{"formula": "organosilicate glass (SiCOH) in porous form (methyl:Si = 2:3, cell formula Si27C18O45H54)", "case": "reaction Si-O + NH3 → Si-NH2 + H-O of one molecule with one Si-O bond, molecular precursor state at one scissile bond of 1.64 Å, chosen for a low-energy TS, Si to be attacked linked to 3 O and 1 C, leaving-group O linked to 2 Si at 131° to that bond", "xc": "r²SCAN+rVV10", "remark": "the glass is a bond-switching model", "distance from the attacked Si to the leaving O [Å]": 1.64, "distance from the attacked Si to the molecule's N [Å]": 3.52, "distance from the molecule's N to the transferred H [Å]": 1.02, "distance from the leaving O to the transferred H [Å]": 4.31}